Simulation summary

## AlInN2 in Cm
PBE results
remark: doubtful
reciprocal of the direction-averaged inverse hole effective mass: 0.826 m₀

## Al1 B1 N2 in #160, -1% biaxial strain parallel to (0001)
PBEsol results
cell length a: 2.818 angstrom
unit cell dimension c: 14.06 angstrom
calculated density: 3.390 g/cc
mean distance to the closest neighbouring atom: 1.636 angstrom
minimum first-shell distance around B: 1.519 angstrom
distance from boron to the furthest atom in its first coordination sphere: 1.519 angstrom

## ordered W$_{0.5}$Mo$_{0.5}$O$_{3}$ in #11, +0.75% biaxial strain parallel to (001)
rev-vdW-DF2 results
reciprocal of the direction-averaged inverse hole effective mass: 1.769 m₀
strain energy: 1.229 meV/atom
average in-plane stress (tensile positive): 2.163 GPa

## Al2 Ga1 N1 Sb2 in #156
r2SCAN results
DOS within ~0.2 eV of E$_{F}$: 0.190 states/eV per atom